DFT results

When the pre-reaction complex of the gas-phase silylation NiCl2 + Si2H6 → Ni(SiH3)Cl + SiH3Cl (S = 1) is calculated with ωB97X-D3(BJ), the r_Si–Cl (bond formed during the reaction) is 3.24 Å and the Mayer bond order of the Si–Cl bond formed in the reaction is 0.06. When the phosphorus interstitial (P_i) in c-BAs (1E20 defects/cc, defect charge -1, free-carrier scattering off) is calculated with HSE06 (partly with r²SCAN force constants) + T-matrix and Boltzmann transport (remark: the same calculation in r2SCAN missed its lab check on dopants that give free carriers; from a small supercell, whose images affect the defect strongly), the lattice thermal conductivity at 300 K with defect scattering from force-constant changes only (defect mass neglected) is 143 W/mK. When HfPtGa [P-62c] (after r2SCAN structural relaxation) is calculated with PBEsol + Boltzmann transport with a constant relaxation time (remark: the same calculation in r2SCAN missed its lab check on Hall coefficients for a constant mean free path; a component's sign depends on the scattering that is assumed; so anisotropic that a polycrystal's value can lie far from the mean), the ordinary Hall coefficient for B ∥ a and ω_cτ ≪ 1 at 295 K (R_H < 0 for electrons) is -5.31 ×10⁻¹⁰ m³/C, the ordinary part of the weak-field Hall coefficient at 295 K for H//c (R_H < 0 if electron-like) is 12.5 ×10⁻¹⁰ m³/C and the orientation-averaged normal Hall coefficient at 295 K (low field, negative for n-type conduction) is 0.616 ×10⁻¹⁰ m³/C. We ran rev-vdW-DF2//r²SCAN+rVV10 on the reaction N-H* + MoCl5 → N-MoCl4* + HCl at a full inhibitor layer of benzoic acid (bound by PhCOOH + NH2* → C7H5O2* + NH3; 4.3 per nm²), less one molecule per cell, on amorphous Si3N4 with 4.3×10¹⁴ cm⁻² NH2 and 4.3×10¹⁴ cm⁻² NH (surface cell area 1.16 nm²) (remark: not checked against measurements; its edge-sharing tetrahedra may be unusually reactive; one patch of a glass that a learned potential made; the slab has a lower form) and found that its transition-state energy relative to the separated reactants is 1.46 eV, its reaction barrier from the adsorbed state is 2.08 eV, its ΔE‡ shift of the TS level by the inhibitor (inhibited − uninhibited, best site on each) is 2.30 eV, its reaction energy from the separated reactants to the adsorbed products is 1.05 eV and its ΔE_rxn (separated reactants → separated products) is 0.18 eV.